Simulation summary

compound	symmetry	method	result	measured
LuLiO2	#141	a calculation of effective masses (r²SCAN on HSE06's structure, without spin-orbit coupling)	mean hole mass 1.20 mₑ; density-of-states mass of the electrons 0.45 mₑ; electron mass in the lightest direction 0.36 mₑ; electron mass in the heaviest direction 0.52 mₑ; electrons' distance to the next band at their edge 0.68 eV; density-of-states mass of the holes 4.19 mₑ	-
FeSr2O3	#71	r²SCAN, averaged at 300 K	mean hole mass 1.642 mₑ	-
Sr4SnS5	I4/m	r²SCAN+rVV10, averaged at 300 K	mean hole mass 0.39 mₑ	-
SnRa2O4	#139	a calculation of effective masses (r²SCAN on HSE06's structure, without spin-orbit coupling)	mean hole mass 1.64 mₑ; density-of-states mass of the electrons 0.32 mₑ; electron mass in the lightest direction 0.31 mₑ; electron mass in the heaviest direction 0.33 mₑ; electrons' distance to the next band at their edge 1.62 eV; density-of-states mass of the holes 4.11 mₑ	-
CrNaTe2	#164	r²SCAN, averaged at 300 K	mean hole mass 0.84 mₑ	-
MoO3	#14	r²SCAN+D4, averaged at 300 K	mean hole mass 3.66 mₑ	-
TlSbSe2	#15	r²SCAN, averaged at 300 K	mean hole mass 0.62 mₑ	-
α-GeTe	R3m	r²SCAN+rVV10, averaged at 300 K	mean hole mass 0.17 mₑ	hole mass 0.3 m_e (2e+20 carriers per cm³, density-of-states)